Simulation summary

With BEEF-vdW, we obtain for PdNiAuIn2 in P3m1 a near-Fermi-level density of states (DOS, window half-width ≈ 0.4 eV) of 0.455 states/eV per atom.
Calculations on the point defect V_In (q = 0) in Zr2Pd2Ag2InAl in P-4m2 (calculated in a cell of 32 atoms) with HSE12s yield a near-Fermi-level density of states (DOS, window half-width ≈ 0.4 eV) of 0.400 states/eV per atom.
Calculations on the (110) surface of Pt3AuZn4 in P4/mmm (4.0 Å film) with r²SCAN+SOC (remark: doubtful: it includes the strain energy of another functional's geometry) yield a surface energy per unit area of 1.6 J m⁻².
With PBEsol, we obtain for a slab model of the (110) surface of FeIr4Zn (roughly 8 Å in thickness, outermost Fe sites occupied by Os) a net magnetic moment μ of 0.1 μB per atom.
With SOGGA, we obtain for the point defect Co_i (q = 0) in CaCoF5 in C2/c (28-atom host supercell, chemical potentials taken from the elemental phases) (remark: not the ground state; doubtful: it includes the strain energy of another functional's geometry) an E_f of -0.5 eV.
Calculations on NbPd5Al in P4/mmm with optB88-vdW yield a near-Fermi-level density of states (DOS, window half-width ≈ 0.4 eV) of 0.492 states/eV per atom.
With rMS-RPBEl, we obtain for the point defect Sb_Se in NaAlSe2 in C2/c (1 of 16 replaced) a M_tot per cell of 0.999 Bohr magnetons and a largest local magnetic moment (spin contribution) of 0.283 Bohr magnetons.
With r2SCAN, we obtain for Ag substituting for Ni in Ni2As in Fm-3m (1 in 16) a cell parameter a of 5.474 angstrom, a mean distance between the dopant and its 4 nearest neighbours of 2.503 angstrom and a relative change in volume per atom of 3.013 %.
With MACE-MPA-0 (machine-learned potential), we obtain for Ti3Cu2AgAl9 in R3 an E_form of -0.1 eV atom⁻¹.
With HSE06, we obtain for the (010) surface of Ba2Cu3O5 in Immm (7.9 Å slab) a calculated VBM–CBM gap of 0.0 eV.
Calculations on the point defect Ti_Sc (site 2 of 2) in Sc2BiSbTe6 in P1 (1 of 6 replaced) with HSE06+D3(BJ) yield a calculated largest spacing between adjacent energy levels near the Fermi level of 0.894 eV, a calculated HOMO-LUMO gap of 0.894 eV, a M_tot per cell of 1 Bohr magnetons and a largest local magnetic moment (spin contribution) of 0.972 Bohr magnetons.
Calculations on the point defect V_Al (q = 0) in Hf2RhAl3 in R-3m (calculated in a cell of 24 atoms) with LDA yield a near-Fermi-level density of states (DOS, window half-width ≈ 0.4 eV) of 0.813 states/eV per atom.
Calculations on the point defect Cu_Ti in Ti2Ag in I4/mmm (1 of 18 replaced) with r2SCAN yield a near-Fermi-level density of states (DOS, window half-width ≈ 0.4 eV) of 0.726 states/eV per atom.
Calculations on Sb substituting for Te in Ba2AuTe2F2 in P-4m2 (1 in 8) with r2SCAN yield a near-Fermi-level density of states (DOS, window half-width ≈ 0.4 eV) of 0.403 states/eV per atom.
With r²SCAN+rVV10, we obtain for the (100) surface of Ti2Mo3 in C2/m (19.0 Å film) a work function φ of 3.6 eV.
With HSE06+D3(BJ), we obtain for the point defect Se_S in 2H-NbS2 (1 of 16 replaced) (remark: doubtful: the cells may differ in a second way, such as a distortion that only some of them made, so their differences needn't come from the stated change) a near-Fermi-level density of states (DOS, window half-width ≈ 0.4 eV) of 0.467 states/eV per atom.